aqueous-phase [Sn(C2H4NO2)(OH)4]− (octahedral, singlet, ligand bound by 1 amine N and 1 carboxyl O; ligand, in any protonation state: glycinate) was studied in B3LYP-D4/C-PCM with 12 explicit outer waters, where its ⟨r(Sn–O_carboxyl)⟩ equals 2.154 angstrom, its dav(Sn–N_amine) equals 2.229 angstrom, its mean Sn–OH bond distance equals 2.067 angstrom, its number of H-bonds donated to outer-shell waters equals 4 and its number of H-bonds accepted from outer-shell waters equals 10.